Computed values

crystal  system  method  remark  result
a-Ga-Zn-O (cation ratio Ga:Zn = 1:2)  Zn atom (bonded to 4 O; 3.13 Å from the defect) at interstitial H (charge +1; as a hydroxyl; nearest metals Zn at 2.3 Å, Ga at 2.4 Å, Ga at 2.8 Å, Zn at 3.0 Å and Zn at 3.1 Å)  r²SCAN  such values missed their lab check; a learned potential made the glass; includes a lasting rearrangement of the glass  zinc-67 quadrupolar coupling C_Q -22.8 MHz; asymmetry parameter η of the electric field gradient tensor 0.89
amorphous In-Ga-Zn oxide (In:Ga:Zn = 2:1:2)  Zn atom (bonded to 4 O; 2.97 Å from the defect) at interstitial H (charge -1; as a hydroxyl; nearest metals In at 2.6 Å, In at 2.6 Å, Zn at 2.7 Å, Zn at 2.8 Å and Zn at 3.0 Å)  r²SCAN  such values missed their lab check; a learned potential made the glass; it may ionize in a larger cell; metals trap two of the electrons, and in HSE06 such forms are almost never as stable as charge +1; includes a lasting rearrangement of the glass  zinc-67 quadrupolar coupling C_Q -21.5 MHz; asymmetry parameter η of the electric field gradient tensor 0.52
a-In-Zn-O (cation ratio In:Zn = 1:3)  Zn atom (bonded to 5 O; to 4 O without the defect; 2.72 Å from the defect) at interstitial H (charge -1; as a hydroxyl; nearest metals Zn at 2.3 Å, Zn at 2.4 Å, Zn at 2.5 Å, Zn at 2.7 Å and Zn at 2.9 Å)  r²SCAN  such values missed their lab check; a learned potential made the glass; it may ionize in a larger cell; metals trap two of the electrons, and in HSE06 such forms are almost never as stable as charge +1; includes a lasting rearrangement of the glass; the sign means little, as η is near 1  zinc-67 quadrupolar coupling C_Q 14.1 MHz; asymmetry parameter η of the electric field gradient tensor 0.92
amorphous InGaZnO4  Zn atom (bonded to 4 O; 3.40 Å from the defect) at interstitial H (charge -1; as H on metal; nearest metals Ga at 1.6 Å, Ga at 2.1 Å, Zn at 3.3 Å, In at 3.3 Å and Ga at 3.3 Å)  HSE06 on r²SCAN geometries  such values missed their lab check; a learned potential made the glass; usually not the lowest form at this charge  zinc-67 quadrupolar coupling C_Q 29.5 MHz
amorphous multicomponent oxide with In, Ga and Zn cations in a mole ratio of 1:3:6  Zn atom (bonded to 3 O; to 4 O without the defect; 2.35 Å from the defect) at an O vacancy holding one H (charge +1; as H on metal; the missing O was bonded to 1 Ga and 2 Zn; nearest metals Ga at 1.8 Å, Zn at 1.9 Å, Zn at 2.3 Å, Zn at 2.6 Å and Ga at 3.3 Å)  r²SCAN  such values missed their lab check; a learned potential made the glass  zinc-67 quadrupolar coupling C_Q 51.6 MHz; asymmetry parameter η of the electric field gradient tensor 0.64
amorphous multicomponent oxide with In, Ga and Zn cations in a mole ratio of 3:1:2  Zn atom (bonded to 4 O; 3.54 Å from the defect) at an O vacancy holding one H (charge +1; as H on metal; the missing O was bonded to 1 In, 1 Ga and 2 Zn; nearest metals Zn at 2.0 Å, Zn at 2.0 Å, In at 2.5 Å, Ga at 2.9 Å and Ga at 3.2 Å)  HSE06 on r²SCAN geometries  such values missed their lab check; a learned potential made the glass  zinc-67 quadrupolar coupling C_Q -15.0 MHz
amorphous multicomponent oxide with In, Ga and Zn cations in a mole ratio of 3:1:1  Zn atom (bonded to 4 O at 1.97 to 2.05 Å), defect-free, quenched sample 3  r²SCAN  such values missed their lab check; a learned potential made the glass  zinc-67 quadrupolar coupling C_Q -9.8 MHz; asymmetry parameter η of the electric field gradient tensor 0.78
a-Ga-Zn-O (cation ratio Ga:Zn = 1:5)  Zn atom (bonded to 4 O at 1.96 to 2.00 Å), defect-free, quenched sample 2  LAK on r²SCAN geometries  such values missed their lab check; a learned potential made the glass  zinc-67 quadrupolar coupling C_Q -15.9 MHz
a-Ga-Zn-O (cation ratio Ga:Zn = 5:1)  Zn atom (bonded to 4 O; to 5 O without the defect; 2.74 Å from the defect) at an O vacancy holding one H (charge -1; as H on metal; the missing O was bonded to 3 Ga; nearest metals Ga at 1.3 Å, Ga at 2.0 Å, Ga at 2.4 Å, Ga at 3.0 Å and Ga at 3.5 Å)  HSE06 on r²SCAN geometries  such values missed their lab check; a learned potential made the glass; metals trap two of the electrons, and in HSE06 such forms are almost never as stable as charge +1  zinc-67 quadrupolar coupling C_Q -25.9 MHz
amorphous multicomponent oxide with In, Ga and Zn cations in a mole ratio of 4:2:3  Zn atom (bonded to 5 O; 3.65 Å from the defect) at interstitial H (charge -1; as a hydroxyl; nearest metals Zn at 2.3 Å, Ga at 2.3 Å, Zn at 2.6 Å, Zn at 2.7 Å and In at 2.7 Å)  r²SCAN  such values missed their lab check; a learned potential made the glass; metals trap two of the electrons, and in HSE06 such forms are almost never as stable as charge +1; the sign means little, as η is near 1  zinc-67 quadrupolar coupling C_Q -10.0 MHz; asymmetry parameter η of the electric field gradient tensor 0.92
a-In-Zn-O (cation ratio In:Zn = 5:1)  Zn atom (bonded to 5 O; 3.89 Å from the defect) at interstitial H (charge -1; as H on metal; nearest metals In at 1.9 Å, In at 2.0 Å, In at 2.7 Å, In at 2.9 Å and In at 3.4 Å)  HSE06 on r²SCAN geometries  such values missed their lab check; a learned potential made the glass; usually not the lowest form at this charge; includes a lasting rearrangement of the glass  zinc-67 quadrupolar coupling C_Q -15.7 MHz
amorphous multicomponent oxide with In, Ga and Zn cations in a mole ratio of 2:1:1  Zn atom (neighbours O at 1.92 and 1.93 Å; H at 1.64 and 1.65 Å; nearest metal In at 2.85 Å; 1.54 Å from the defect) at an O vacancy holding two H (charge 0; as two H on metals; the missing O was bonded to 1 In, 1 Ga and 1 Zn; nearest metals Zn at 1.5 Å, Ga at 2.0 Å, In at 2.2 Å, Ga at 2.8 Å and Zn at 3.7 Å)  LAK on r²SCAN geometries  such values missed their lab check; a learned potential made the glass; the sign means little, as η is near 1  zinc-67 quadrupolar coupling C_Q 20.7 MHz; asymmetry parameter η of the electric field gradient tensor 0.99
amorphous multicomponent oxide with In, Ga and Zn cations in a mole ratio of 1:3:2  Zn atom (bonded to 5 O at 2.00 to 2.31 Å), defect-free, quenched sample 1  HSE06 on r²SCAN geometries  such values missed their lab check; a learned potential made the glass; the sign means little, as η is near 1  zinc-67 quadrupolar coupling C_Q -19.6 MHz
amorphous multicomponent oxide with In, Ga and Zn cations in a mole ratio of 10:1:1  Zn atom (bonded to 5 O at 1.90 to 2.46 Å), defect-free, quenched sample 1  LAK on r²SCAN geometries  such values missed their lab check; a learned potential made the glass; the sign means little, as η is near 1  zinc-67 quadrupolar coupling C_Q 22.3 MHz
amorphous In-Ga-Zn oxide (In:Ga:Zn = 5:1:6)  Zn atom (bonded to 3 O; to 4 O without the defect; 3.64 Å from the defect) at interstitial H (charge -1; as H on metal; nearest metals Zn at 1.7 Å, In at 2.0 Å, In at 2.8 Å, In at 3.0 Å and Zn at 3.1 Å)  HSE06 on r²SCAN geometries  such values missed their lab check; a learned potential made the glass; usually not the lowest form at this charge  zinc-67 quadrupolar coupling C_Q 45.1 MHz
a-In-Zn-O (cation ratio In:Zn = 1:2)  Zn atom (neighbours O at 1.88, 2.00 and 2.01 Å; H at 1.65 Å; nearest metal Zn at 2.70 Å; 1.65 Å from the defect) at interstitial H (charge -1; as H on metal; nearest metals Zn at 1.6 Å, In at 1.9 Å, Zn at 2.7 Å, Zn at 2.8 Å and Zn at 2.8 Å)  r²SCAN  such values missed their lab check; a learned potential made the glass; the structure isn't a minimum in HSE06; usually not the lowest form at this charge  zinc-67 quadrupolar coupling C_Q -19.8 MHz; asymmetry parameter η of the electric field gradient tensor 0.50